Simulation summary

When a surface Si atom (bonded to 3 N, and to F of the adsorbate; 0.2 Å below the adsorbate-free surface's top heavy atom; Si-N 1.72 to 1.75 Å, Si-adsorbate F 1.58 Å) beside reacted octafluorocyclobutane (split into C4F5 (on N and Si) and 3 × F (on Si)) on clean (0001) surface of β-Si3N4 (coverage 0.67 per nm²) is calculated with r²SCAN on r²SCAN+rVV10 geometries (remark: the surface is metastable, as it has a lower form; other products may be lower), the Bader effective charge of silicon in the ground state is 3.12 e and the Bader atomic charge q(Si) in the core-hole final state, hole charge counted is 3.15 e.

We ran r2SCAN on interstitial Pt in 4H-SiC (P63mc) (4H polytype, charge +2, atom: Si with 3 C at 1.80 to 1.99 Å and 1 Pt at 2.19 Å, 2.2 Å from the defect) and found that its ground-state partial charge on silicon from Bader analysis is 2.62 e and its defect-induced change in the Bader charge on silicon is -0.12 e.

When a Si atom (in Cl5Si2; bonded to 2 Cl and Si, and to 3 O of the surface) of the adsorbed product of the step O-H* + Si2Cl6 → O-Si(SiCl3)Cl2* + HCl (SiCl3 = trichlorosilyl) on surface-hydroxylated m-HfO2(001) (7.6 OH_br/nm²) (coverage 0.95 per nm²) is calculated with r²SCAN on r²SCAN+rVV10 geometries (remark: the product may have lower forms), the Bader effective charge of silicon in the ground state is 2.78 e, the Bader atomic charge q(Si) in the core-hole final state, hole charge counted is 2.04 e and the number of electrons gained by the adsorbate on core-hole formation from Bader analysis, which overestimates the charge transfer is 0.47.

We ran r²SCAN on r²SCAN+rVV10 geometries on a surface Si atom (bonded to 3 Si, and to N of the adsorbate; 1.7 Å below the adsorbate-free surface's top heavy atom) beside reacted Al(NMe2)3 (turned into C6H18AlClN3 (with Cl from the slab, on Si)) on Si(100)-(2×1), with one Cl on each dimer atom (coverage 0.85 per nm²) (remark: other products may be lower) and found that its Bader effective charge of silicon in the ground state is 0.73 e.

When a surface Si atom (bonded to 2 Si and Ge, and to Sn of the adsorbate; 0.1 Å below the adsorbate-free surface's top heavy atom) beside the adsorbed product of the step Si-H* + Sn(NMe2)4 → Si-Sn(NMe2)3* + HNMe2 on Si0.5Ge0.5(100)-(2×1), with one H on each dimer atom (coverage 0.82 per nm²) is calculated with r²SCAN on r²SCAN+rVV10 geometries (remark: one random arrangement of the alloy; the product may have lower forms), the Bader effective charge of silicon in the ground state is -0.04 e and the Bader atomic charge q(Si) in the core-hole final state, hole charge counted is -1.08 e.

We ran r2SCAN on Si on Hf's site next to a vacancy of O in HfSiO4 (I41/amd) (charge +2) and found that its Bader atomic charge at a single Si site (distance to defect centre: 3.1 Å) is 3.17 e, its Bader atomic charge at a single O site (distance to defect centre: 3.4 Å) is -1.48 e, its 2-atom average of the O net atomic charge (Bader) at 3.6 Å from the defect center is -1.47 e, its Bader atomic charge at a single Si site (distance to defect centre: 3.8 Å) is 3.18 e, its 2-atom average of the O net atomic charge (Bader) at 3.9 Å from the defect center is -1.48 e and its partial charge q from Bader analysis of one O atom 4.9 Å away from the defect center, the lower in signed value of 2 types there is -1.61 e.

We ran r²SCAN on r²SCAN+rVV10 geometries on a Si atom (bonded to H and 3 Cl, and to Ta of the surface) of intact adsorbed SiHCl3 on TaN(100) (cubic, clean, distorted) (coverage 0.65 per nm²) (remark: the thin slab distorts; the surface is metastable, as it has a lower form; partly dissociated, with a bond stretched by over 18%; at best metastable, as a reacted form is lower) and found that its Bader effective charge of silicon in the ground state is 1.50 e, its Bader atomic charge q(Si) in the core-hole final state, hole charge counted is 0.74 e and its number of electrons gained by the adsorbate on core-hole formation from Bader analysis, which overestimates the charge transfer is 1.02.

We ran r²SCAN on r²SCAN+rVV10 geometries on a surface Si atom (bonded to Si and 4 Ti, and to In of the adsorbate; level with the adsorbate-free surface's top heavy atom) beside reacted InCl3 (split into In (on Si) and 3 × Cl (on Ti)) on clean (001) face of TiSi2 in the C54 structure (coverage 0.64 per nm²) (remark: the thin slab distorts; the surface is metastable, as it has a lower form; other products may be lower) and found that its Bader effective charge of silicon in the ground state is -0.64 e and its Bader atomic charge q(Si) in the core-hole final state, hole charge counted is -1.09 e.